Computed values

Crystal, Symmetry, Method, Result
AcC2, I4/mmm, r2SCAN meta-GGA, ρλ along the worst axis 16.0 ×10⁻¹⁶ Ω m²
FePdCu, P2_1/m, r2SCAN meta-GGA, ρλ along the worst axis 13.9 ×10⁻¹⁶ Ω m²; transport spin polarization 72 %
Ti2Mn3Fe, P6_3/mmc, r2SCAN meta-GGA, ρλ along the worst axis 30.2 ×10⁻¹⁶ Ω m²
Ni7GeSb2, I4/mmm, r2SCAN meta-GGA, ρλ along the worst axis 22.7 ×10⁻¹⁶ Ω m²
Ba2Mg4Ge3Si, P-4m2, r2SCAN meta-GGA, ρλ along the worst axis 744 ×10⁻¹⁶ Ω m²
Y3Sb2As, I4/mmm, r2SCAN+rVV10, ρλ along the worst axis 91.5 ×10⁻¹⁶ Ω m²
Au8GaGe2, P2/m, r2SCAN meta-GGA, ρλ along the worst axis 14.7 ×10⁻¹⁶ Ω m²
FeSn, C2/m, r2SCAN meta-GGA, ρλ along the worst axis 24.8 ×10⁻¹⁶ Ω m²; transport spin polarization 59 %
Y2TiRh4As3, P-4m2, r2SCAN meta-GGA, ρλ along the worst axis 28.5 ×10⁻¹⁶ Ω m²
Sr3RhSb3, C2/m, r2SCAN+rVV10, ρλ along the worst axis 155 ×10⁻¹⁶ Ω m²
Mn3SiN, Cmcm, r2SCAN meta-GGA, ρλ along the worst axis 27.9 ×10⁻¹⁶ Ω m²
La6AsSe2S3, C2/m, r2SCAN+rVV10, ρλ along the worst axis 26.1 ×10⁻¹⁶ Ω m²
HoCoC2, Amm2, r2SCAN meta-GGA, ρλ along the worst axis 32.9 ×10⁻¹⁶ Ω m²
Y2RhAuGa4, Amm2, r2SCAN meta-GGA, ρλ along the worst axis 25.9 ×10⁻¹⁶ Ω m²
SrRuZnP, P4/nmm, r2SCAN meta-GGA, ρλ along the worst axis 104 ×10⁻¹⁶ Ω m²
Zr2VAg, P4/mmm, r2SCAN meta-GGA, ρλ along the worst axis 27.6 ×10⁻¹⁶ Ω m²